{"compound": "cubic LaH2 (1 1 0)", "system": "9.9 Å film", "method": "PBEsol", "electron work function [eV]": 1.87}